Q: What does HSE give for O-site vacancy in 9:1 In:Sn amorphous oxide (cation atomic ratio) (averaged over 5 sites, each O site surrounded by 3 In + 1 Sn, Fermi level at the conduction band minimum, referenced to ½O2) (remark: a learned potential made the glass; not checked against measurements; some of its traps are shallow in r2SCAN, and may ionise in a larger cell; at some sites another trap is over 1 eV lower)?
A: The formation energy (charge 0) is 3.53 eV.

Q: What does HSE give for interstitial O near the a-HfO2/a-In2O3 interface (on the a-In2O3 side, 6.9 Å from interface 1, bonds: 2 O at charge +2, 4 In at charge -2) (remark: one site in one model; the glass itself may hold the carrier; its depth differs with its charge; this method missed its lab check; includes rebonding)?
A: The mass-weighted displacement ΔQ between the charge states (0/-2) is 26.1 amu^½ Å.

Task: estimate the LC-ωPBE-D3(BJ)/SMD//B3LYP-D4 result for the formation of Si(OH)4 and SbH3 from H2O and Si(OH)3(SbH2) in aqueous solution (1 M undissociated species in pure water, implicit solvent only) (remark: checked against only a few measurements).
Answer: Gibbs energy of reaction at 25 °C -88.8 kJ/mol

Q: What does r²SCAN give for the hcp Ru(0001) / Zr-terminated CuAl2-type Zr2Si(110) junction (stacking from bottom to top, 4:1 coincidence cell, strain ≤ 1%, close-packed rows rotated by 27° from one crystal to the next) (remark: an idealized interface; the two crystals' first layers interlock)?
A: The interlayer spacing (between the lower Ru and the upper Zr2Si) is 0.40 Å.

Q: What does PBEsol + non-self-consistent spin-orbit coupling on rescaled r²SCAN geometries give for a suspended (100)-oriented film, 2.2 nm in thickness, of tantalum nitride (TaN) [Fm-3m, no. 225] (conduction along [001] at 300 K, 10 atomic planes thick) (remark: not checked against measurements)?
A: The ballistic conductance per width (Fermi level shifted by -0.2 eV) is 27.2 G₀/nm, the ballistic conductance per width (Fermi level shifted by -0.1 eV) is 27.5 G₀/nm, the ballistic conductance per width (Fermi level shifted by +0.1 eV) is 26.1 G₀/nm and the ballistic conductance per width (Fermi level shifted by +0.2 eV) is 26.0 G₀/nm.

Task: estimate the rev-vdW-DF2 result for atomic F on the Si-terminated C49-TiSi2(021) surface (axes a < c < b, 1.2 F atoms/nm², most stable site) (remark: the real surface would probably be partly covered by its own adatoms).
Answer: vibrational frequency of F in the fixed host (lowest of three modes) 154 cm⁻¹, vibrational frequency of F in the fixed host (middle of three modes) 165 cm⁻¹ and vibrational frequency of F in the fixed host (highest of three modes) 483 cm⁻¹

Q: What does r²SCAN+rVV10 give for the reaction Sn(OH)3* + F* + H2O(g) → Sn(OH)4* + HF(g) at a top Sn atom (originally bonded to 6 F) on (001) surface of SnF4 (simulation cell with a 1.65 nm² cross-section parallel to the surface) (remark: not checked against measurements; a state is an ion pair, not a neutral adsorbed molecule)?
A: The reaction energy of the ligand's uptake is 0.03 eV.

Q: What does optB88-vdW//rev-vdW-DF2 give for formation of cyclo[C(CH3)CH2CH2CH2CH2]* and H* from cyclo[CH(CH3)CH2CH2CH2CH2]* on the Rh(100) facet (remark: the same calculation in rev-vdW-DF2 missed its lab check)?
A: The activation barrier from the adsorbed reactant is 0.72 eV and the energy of the transition state relative to the gas-phase reactant is -0.16 eV.

Task: estimate the rev-vdW-DF2 result for N adsorbed on free-standing single-layer WSi2N4 (remark: not checked against measurements).
Answer: binding energy of the free neutral atom to the sheet (positive if bound) 0.47 eV

Q: What does DD-r²SCAN give for a Pt atom occupying a Zn lattice site (Pt(Zn)) in wurtzite zinc oxide [P6_3mc, no. 186] (lowest-energy configuration for each charge state) (remark: not checked against measurements)?
A: The relaxation volume (charge +1, Fermi level at the valence band top) is 8.5 Å³, the relaxation volume (charge +1, Fermi level at the conduction band bottom) is 11.0 Å³, the slope of the formation energy with tensile biaxial strain in the (001) plane (charge +1, Fermi level at the valence band top) is -198 meV/%, the slope of the formation energy with tensile strain under uniaxial stress along [100] (charge +1, Fermi level at the valence band top, minimum over orientations) is -125 meV/% and the slope of the formation energy with tensile strain under uniaxial stress along [100] (charge +1, Fermi level at the valence band top, maximum over orientations) is -19 meV/%.

Q: What does rev-vdW-DF2//r²SCAN+rVV10 give for the reaction Y* + 3 HCl(g) + 2 NH3(g) → Y vacancy holding 3 H + YCl3(NH3)2(g) at a top Y atom (originally bonded to 5 O) on bare bixbyite Y2O3(111) surface (simulation cell with a 1.94 nm² cross-section parallel to the surface) (remark: not checked against measurements)?
A: The overall reaction energy per atom removed is -2.68 eV.

Q: What does r²SCAN+rVV10 give for the reaction O-H* + InCp → O-In* + CpH (first ligand exchange) on hydroxylated α-Al2O3(0001) with 15.3 bridging OH per nm² (calculated in a cell of 1.37 square nanometers) (remark: not checked against measurements)?
A: The adsorption energy before reaction (negative if bound) is -0.55 eV, the reaction energy (from the separated reactants to the separated products) is 0.42 eV, the reaction energy (from the separated reactants to the separated products, at the best site found) is -0.01 eV, the reaction energy (from the separated reactants to the adsorbed products, before desorption) is 0.06 eV and the desorption energy of the gaseous product is 0.35 eV.

Task: estimate the HSE result for a Ta atom occupying a Sn lattice site complexed with an Al atom occupying a Sn lattice site (Ta(Sn)–Al(Sn)) in rutile tin dioxide (lowest-energy configuration for each charge state) (remark: the supercell may bias an open shell's anisotropy; not checked against measurements).
Answer: transition level above the valence band top at a hydrostatic volume change of -1.5% (+1/0) 0.366 eV, transition level above the valence band top at a hydrostatic volume change of +1.5% (+1/0) 0.410 eV, transition level above the valence band top at -2% biaxial strain in the (001) plane (+1/0) 0.363 eV, transition level above the valence band top at +2% biaxial strain in the (001) plane (+1/0) 0.424 eV, transition level above the valence band top at -1% strain under uniaxial stress along [100] (+1/0) 0.388 eV and transition level above the valence band top at +1% strain under uniaxial stress along [100] (+1/0) 0.393 eV

Task: estimate the r²SCAN on an unrelaxed geometry taken from a crystal result for gaseous Ti(C12H28N2Si2)2 (C12H28N2Si2 has SMILES C[Si](C)(C)[N-]C1CCCCC1[N-][Si](C)(C)C) (from the crystal with space group P31, 3 formula units per primitive cell, hypothetical packing copied from the Zr analogue).
Answer: energy of the S = 1 state relative to the S = 0 state 187 kJ/mol

Q: What does ωB97M-V/SMD//B3LYP-D4 give for the aqueous cleavage of the Ge-Ge bond of GeH2(OH)-GeH3 (a cluster model of germanium) by OH⁻ with N(CH3)4⁺ (3 further explicit waters, etchant at 1 mol/L, its parts already together, associative path) (remark: this method missed its lab check; the change with temperature is unreliable; ωB97M-V's barriers for Ge and SiGe are far above those from measured etch rates)?
A: The Gibbs energy barrier at 80 °C (largest rise from the reactants or any minimum reached first) is 79.4 kJ/mol and the log10 of the Eyring rate per bond in s⁻¹ (80 °C, 1 mol/L of preassociated etchant) is 1.1.

Task: estimate the PBEsol on HSE06 geometries result for a Sc atom occupying a Si lattice site (Sc(Si)) in beta-silicon nitride [P6_3/m, no. 176] (charge 0, spin 1/2, about Cs symmetry, nucleus: Si with 4 N at 1.71 to 1.74 Å, 1.74 Å from the atom with the most spin, the higher in isotropic coupling's size of 2 such) (remark: the isotropic part lacks core polarization).
Answer: isotropic ²⁹Si hyperfine coupling a 16.1 MHz and axial ²⁹Si hyperfine coupling b (A∥ = a + 2b) -0.18 MHz

Task: estimate the r²SCAN result for SiGe (F-43m) with Se on 6.25% of the Ge sites (1.5×10²¹ cm⁻³) (ordered alloy, periodic array of neutral dopants, at the undoped r2SCAN lattice, site symmetry -43m) (remark: not checked against measurements).
Answer: mean nearest-neighbor distance of Se 2.557 Å, displacement of Se from the lattice site 0.00 Å and mean nearest-neighbor distance of the replaced atom in the undoped host 2.402 Å

Q: What does r²SCAN give for a Zn atom (bonded to 4 O; 3.95 Å from the defect) at interstitial H (charge +1; as a hydroxyl; nearest metals Zn at 2.4 Å, Zn at 2.4 Å, Zn at 2.5 Å, Zn at 2.6 Å and Zn at 2.8 Å) in amorphous Ga-Zn-O with Ga:Zn = 1:5 (remark: such values missed their lab check; a learned potential made the glass; includes a lasting rearrangement of the glass)?
A: The quadrupole coupling C_Q of ⁶⁷Zn is 35.3 MHz and the field-gradient asymmetry η is 0.60.

Q: What does optB88-vdW//rev-vdW-DF2 give for MoHCp(CO)3 adsorbed on Mo(110) precovered with 11.4 O per nm² (1.75 nm² of surface per periodic cell) (remark: the same calculation in rev-vdW-DF2 missed its lab check on clean surfaces; a bond is so stretched that an adsorbate may be little more than its pieces; it may split as it lands; the layer has a lower arrangement that the search missed)?
A: The adsorption energy (negative if bound) is -2.78 eV.

Q: What does r²SCAN+rVV10 give for Ba-W co-doped m-ZrO2 (P21/c), 3.12 cat% Ba and 3.12 cat% W (zero stress, one Zr30BaWO64 special quasirandom structure (SQS)) (remark: not checked against measurements)?
A: The Hill bulk modulus is 153 GPa and the Hill shear modulus is 89 GPa.

Q: What does r²SCAN give for diamond (space group Fd-3m) doped with 1.56 at.% substitutional aluminum on carbon sites (2.8×10²¹ atoms/cm³) (neutral dopants on a regular lattice, r2SCAN cell of the dopant-free crystal, SOC off) (remark: not checked against measurements; its carriers are neither clearly free nor bound; the valence band edge is ill-defined)?
A: The theoretical mean energy of the minority-spin impurity band in the gap (above the valence band edge) is 0.21 eV, the theoretical bottom of the minority-spin impurity band in the gap (above the valence band edge) is -0.04 eV, the theoretical top of the minority-spin impurity band in the gap (above the valence band edge) is 0.60 eV, the filling of the minority-spin impurity band in the gap is 71 %, the share on Al of the minority-spin impurity band in the gap is 13 % and the share on Al's neighbors of the minority-spin impurity band in the gap is 33 %.

Task: estimate the r²SCAN result for a Ga atom (neighbours O at 1.88, 1.93, 1.93 and 1.94 Å; H at 1.68 Å; nearest metal Ga at 3.05 Å; 1.68 Å from the defect) at an O vacancy holding one H (charge -1; as H on metal; the missing O was bonded to 1 In, 2 Ga and 1 Zn; nearest metals Zn at 1.9 Å, Ga at 1.9 Å, In at 2.5 Å, Ga at 2.9 Å and Ga at 3.1 Å) in amorphous InGaZnO4 (remark: not checked against measurements; a learned potential made the glass; it may ionize in a larger cell; metals trap two of the electrons, and in HSE06 such forms are almost never as stable as charge +1; includes a lasting rearrangement of the glass; without the cell's charged background, about 0.2 eV higher per unit of positive charge; with the core hole its sign may differ).
Answer: initial-state Ga 1s binding-energy shift (relative to its element's mean in the defect-free film) 0.22 eV and initial-state Ga 1s binding-energy shift (relative to the same atom without the defect) 0.04 eV

Task: estimate the r²SCAN on HSE06 geometries result for As on N's site next to Mg on Ga's site in wurtzite GaN [P63mc] (charge 0, spin 1/2, about C3v symmetry, nucleus: Ga with 4 N at 1.93 to 2.00 Å, 4.88 Å from the atom with the most spin, mean of 3 alike) (remark: the isotropic part lacks core polarization; in a test radical the isotropic part was over 25% off the all-electron value).
Answer: isotropic ⁶⁹Ga hyperfine coupling a -4.18 MHz and axial ⁶⁹Ga hyperfine coupling b (A∥ = a + 2b) 3.27 MHz

Q: What does LAK on r²SCAN geometries give for an O atom (bonded to 2 In, 1 Ga and 1 Zn at 1.98 to 2.25 Å) in amorphous 4:1:1 indium-gallium-zinc oxide (quenched sample no. 5, free of defects) (remark: such values missed their lab check; a learned potential made the glass; the sign means little, as η is near 1)?
A: The quadrupole coupling C_Q of ¹⁷O is -2.39 MHz.